Simulation summary

## ZrSi₂ by thermal ALD from Zr(N(CH₃)₂)4 (first pulse) and SiH₃CH₃ (second pulse) on the Si-terminated ZrSi₂(021) surface (axes c < a < b), doses: 10 Pa for 2 s then 100 Pa for 10 s, with 5 s purges
a mean-field microkinetic model on RPBE//rev-vdW-DF2 (worse than guessing on published processes) results
remark: this model missed its lab check; growth from the precursor alone may be false; the model has no sink for the precursor's carbon, so any that stays limits growth; saturation is unsure, as dense layers rebuild the surface; no growth of ZrSi2; that may be false, as this functional puts deposition too far uphill
net number of Si atoms deposited per unit area per cycle at 100 °C: 0.00 atoms/nm²
net number of Zr atoms deposited per unit area per cycle at 100 °C: 0.00 atoms/nm²
net number of Si atoms deposited per unit area per cycle at 200 °C: 0.00 atoms/nm²
net number of Zr atoms deposited per unit area per cycle at 200 °C: 0.00 atoms/nm²

## thermal ALD of Ti5Si3 on Si/Ti-terminated Ti5Si3(0001) from Ti(N(CH3)2)2Cl2, then Si2H6, doses: 10 Pa for 2 s then 100 Pa for 10 s, with 5 s purges
a mean-field microkinetic model on optB88-vdW//rev-vdW-DF2 (worse than guessing on published processes) results
remark: this model missed its lab check; growth from the precursor alone may be false; the model has no sink for the precursor's carbon, so any that stays limits growth; no growth of Ti5Si3, with solid SiC favoured; that may be false, as this functional puts deposition too far uphill; not yet steady
net number of Si atoms deposited per unit area per cycle at 300 °C: 0.033 atoms/nm²
net number of Ti atoms deposited per unit area per cycle at 300 °C: 0.017 atoms/nm²